When Cs4Zr6BBr17 (No. 113) is calculated with r2SCAN+rVV10, the EFG V_zz (Cs) is 6.29 ×10²¹ V/m², the (V_xx − V_yy)/V_zz at the Cs site is 0.93, the Cs NQCC (absolute value) is 0.522 MHz, the highest NQR transition frequency for Cs is 0.101 MHz, the EFG V_zz (B) is -0.067 ×10²¹ V/m² and the (V_xx − V_yy)/V_zz at the B site is 0.11.
When SbP2O6F2 (No. 147) is calculated with r2SCAN+rVV10, the electron density-of-states effective mass is 4.7 m₀, the effective density of states in the conduction band at 300 K is 2.5e+20 cm⁻³, the energy of the next same-spin conduction band above the lowest conduction band is 3.85 eV, the hole mass is 18 m₀, the hole DOS effective mass is 23 m₀ and the N_v at 300 K is 2.8e+21 cm⁻³.
We ran r2SCAN+rVV10 on La4SbS3 (No. 47) and found that its N(E_F) with SOC is 0.52 per eV per atom.
We ran DFT-r2SCAN on CaPdGa4 (No. 63) and found that its bare Drude plasma energy is 5.32 eV, its smallest principal Drude plasma energy ħω_p is 4.51 eV, its lowest plasmon energy is 13.48 eV, its localized surface plasmon resonance quality factor −ε_1/ε_2 at 633 nm is 0.49, its solar absorptance of an opaque sample is 29 % and its T_lum (film thickness 10 nm) is 18 %.
When La2Pt4ZnSb3 (No. 115) is calculated with DFT-r2SCAN, the absorptive part ε_2 of the interband dielectric function averaged from 800 to 2500 nm is 26.
When ZrCu2Al4 (P21/m) is calculated with DFT-r2SCAN, the L* value is 79, the CIELAB red-green coordinate a* is 0.00, the CIELAB yellow-blue coordinate b* is -2 and the metric chroma C*_ab is 2.
We ran DFT-r2SCAN on NpNi2Ge2 (I4/mmm) and found that its minimum Ni–Ge interatomic distance is 2.35 Å and its minimum Np–Ge interatomic distance is 3.13 Å.
We ran DFT-r2SCAN on Na3Ce2NpS6 (No. 12) and found that its saturation magnetic polarisation J_s is 0.24 T.
When Na2Dy2B2TeO10 (No. 14) is calculated with DFT-r2SCAN, the energy offset between the first and second valence bands is 0.00 eV.
We ran DFT-r2SCAN on Y4IrInGe4 (No. 12) and found that its worst-axis resistivity scaling figure of merit ρ_0 × λ is 93.2 ×10⁻¹⁶ Ω m².
When C13H21ClO4 (No. 2) is calculated with r2SCAN+rVV10, the mean atoms-in-molecules (AIM) basin volume for C is 7.6 Å^3, the mean atoms-in-molecules (AIM) basin volume for H is 6.1 Å^3, the mean atoms-in-molecules (AIM) basin volume for O is 15.9 Å^3 and the mean atoms-in-molecules (AIM) basin volume for Cl is 31.2 Å^3.
When K2NiCrSe4 (No. 70) is calculated with r2SCAN+rVV10, the minimum Cr–Se interatomic distance is 2.29 Å, the minimum Ni–Se interatomic distance is 2.33 Å and the minimum K–Se interatomic distance is 3.33 Å.
We ran DFT-r2SCAN on Mn4Co3Ru (No. 47) and found that its ΔE_f is -0.09 eV/atom.
We ran DFT-r2SCAN on CaLaPd6 (No. 187) and found that its shortest Pd–Pd bond length is 2.82 Å, its minimum Ca–Pd interatomic distance is 2.96 Å and its minimum La–Pd interatomic distance is 2.97 Å.
When Li3Sc3SnGe2 (P-62m) is calculated with DFT-r2SCAN, the real part of the dielectric function at 633 nm is 6.5 and the ε″(633 nm) is 21.
When Ta2Pt9In (P4/mmm) is calculated with DFT-r2SCAN, the partial DOS of Ta 5d states at E_F per eV and Ta atom is 1.44, the partial DOS of Pt 5d states at E_F per eV and Pt atom is 0.31, the partial DOS of In 5s states at E_F per eV and In atom is 0.011 and the partial DOS of In 5p states at E_F per eV and In atom is 0.55.